Compound & Space group & Case & Functional & Remark & Result \\
\hline
NiYSi$_{3}$ & Cmmm & r²SCAN geometry, a < c < b setting & r²SCAN + SOC + Boltzmann transport with a constant relaxation time & the same calculation in r2SCAN missed its lab check on Hall coefficients for a constant mean free path; a component's sign depends on the scattering that is assumed; so anisotropic that a polycrystal's value can lie far from the mean & ordinary R$_{H}$ at 295 K (H ∥ a, low-field limit, negative if electron-like) 1.09 ×10⁻¹⁰ m³/C; ordinary Hall coefficient R$_{0}$ at 295 K in a weak field parallel to b (negative for electron-like carriers) 2.98 ×10⁻¹⁰ m³/C; ordinary part of the weak-field Hall coefficient at 295 K for H//c (R$_{H}$ < 0 if electron-like) 0.087 ×10⁻¹⁰ m³/C; direction-averaged ordinary low-field Hall coefficient R$_{H}$ at 295 K (negative for electrons) 1.39 ×10⁻¹⁰ m³/C \\
amorphous ternary oxide containing gallium and zinc in a mole ratio of 1 to 2 & - & O atom (neighbours Ga at 1.81 Å (which has 4 O), Zn at 1.91 Å (4 O), Zn at 1.93 Å (4 O); 3.76 Å from the defect) at an O vacancy (charge 0; the missing O was bonded to 2 Ga and 1 Zn; nearest metals Ga at 1.6 Å, Ga at 1.6 Å, Zn at 2.9 Å, Zn at 3.4 Å and Zn at 3.4 Å) & HSE06 ΔSCF on r²SCAN geometries & not checked against measurements; a learned potential made the glass; includes a lasting rearrangement of the glass & O 1s core-level shift (CLS) from the mean O binding energy in the pristine film 0.11 eV \\
BCl$_{3}$* → BCl$_{2}$* + Cl* on Mo(111) & - & - & RPBE//rev-vdW-DF2 & - & barrier height from the adsorbed reactant to the transition state 0.03 eV; apparent activation barrier, referenced to the gas-phase reactant -1.50 eV \\
SiO$_{2}$(101) surface (α-cristobalite) bearing 4.9 OH/nm² as single silanols & - & reaction O-H* + Si(nPr)(OMe)3 → O-Si(nPr)(OMe)2* + MeOH (first ligand exchange), 1.63 nm² slab cell & r²SCAN+rVV10 & - & transition-state Bader charge of the reacting Si atom 3.22 e \\
gas-phase reaction TaO(OiPr)3 → Ta(O)H(OiPr)2 + Me2CO & - & - & PBE0-D3(BJ) & not checked against measurements; the saddle lies below the separated products & H$_{TS}$ − H$_{reactants}$ at 298 K, single step 186.2 kJ/mol; one-step activation entropy at 298 K and 1 bar 11 J/(mol K) \\
wurtzite GaN with Yb on 8.33% of the cation sites & - & stress-free, one quasi-random Ga44Yb4N48 cell, single domain & DFT-PBEsol & not checked against measurements & piezoelectric tensor element e33 1.03 C/m²; piezoelectric tensor element e31 -0.48 C/m²; piezoelectric tensor element e15 -0.29 C/m²; piezoelectric modulus e$_{31}$,f of a laterally clamped film -0.81 C/m² \\
first intermediate in the aqueous cleavage of the B-O bond of B(OH)2-OSi(OH)3 (a cluster model of borosilicate glass) by acetic acid & - & 3 further explicit waters, etchant at 1 mol/L, associative path; at this point: adduct & ωB97M-V/SMD//B3LYP-D4 & - & B-O Wiberg bond order (bond to the leaving group) 0.74; central B atomic charge (IAO) 0.88 e; q$_{IAO}$(leaving O) -0.90 e \\
(Li, Si)-codoped w-AlN with Li on 8.33% and Si on 16.7% of cation sites & - & cell and ions relaxed to zero stress, one Al$_{36}$Si$_{8}$Li$_{4}$N$_{48}$ SQS cell, single ferroelectric domain & DFT (r2SCAN) & not checked against measurements & piezoelectric tensor element e33 1.33 C/m²; piezoelectric tensor element e31 -0.49 C/m²; piezoelectric tensor element e15 -0.27 C/m²; piezoelectric modulus e$_{31}$,f of a laterally clamped film -0.84 C/m² \\